Computed values

- HfTiPt9In in I4/mmm: HSE06 DOS within ~0.4 eV of E$_{F}$ 0.315 states/eV per atom
- wolframite indium tantalate: LDA calculated bandgap 3.55 eV
- Ti7MnB8 in Cm: PBEsol calculated density 4.949 g/cm^3, mean nearest-neighbor separation 2.033 angstrom, cell length a 8.944 angstrom, b-axis lattice constant 6.010 angstrom, lattice constant c 5.949 angstrom, ∠(a, c) of the conventional cell 90.72 degrees
- LaPbHfAs$_{3}$ (lanthanum lead hafnium arsenide) in P2$_{1}$/m: vdW-DF3-opt1 DOS within ~0.4 eV of E$_{F}$ 0.374 states/eV per atom
- Ir$_{6}$LiAl$_{5}$ intermetallic in Cmmm, +1.5% uniaxial strain along [001], other dimensions held: LDA DOS within ~0.4 eV of E$_{F}$ 0.211 states/eV per atom
- Pt$_{2}$Si$_{3}$ (platinum silicide) in P6$_{3}$/mmc, +3% biaxial strain in the (10-10) plane: HSE06 calculated bandgap 0.00 eV
- Ta3Rh5 in Cmmm, -2.4% biaxial strain in the (010) plane: r2SCAN cell length a 7.393 angstrom, b-axis lattice constant 8.354 angstrom, lattice constant c 3.868 angstrom, calculated density 14.70 g/cm^3, mean nearest-neighbor separation 2.636 angstrom, minimum distance from Ta to its nearest neighbors 2.583 angstrom
- 4H-tin disulfide in P6$_{3}$mc, -1% uniaxial strain along [11-20]: DD-r2SCANH photon energy at which the absorption coefficient reaches 10 μm⁻¹ 3.526 eV, reflectance (589 nm) 20.94 %, RI at 589 nm 2.687, imaginary refractive index (589 nm) 0.000, RI at 193 nm 3.253, imaginary refractive index (193 nm) 1.640; vs measured: unstrained SnS2 (P-3m1): refractive index 2.16 (along c)
- HfCo2P2 in P-3m1: PET-OMat-S (machine-learned potential) lowest zone-center optical phonon frequency (negative if imaginary) 142.1 1/cm
- Sr2GeO4 in Ama2: PBEsol+D3(BJ) (remark: doubtful: it includes the strain energy of another functional's geometry) enthalpy of formation -2.60 eV/atom
- Al$_{4}$InAs$_{4}$Sb in I-4m2, on the lattice of GaAl4As4Sb: PBEsol average electron effective mass 0.13 m_0
- Ni$_{2}$Co$_{3}$Ge (nickel cobalt germanide) in P-3m1: PBEsol+DMFT maximum dynamically screened moment of a d shell in the paramagnetic state 0.787 μ_B, largest instantaneous d-electron local moment 1.558 μ_B, quasiparticle mass renormalization 2.099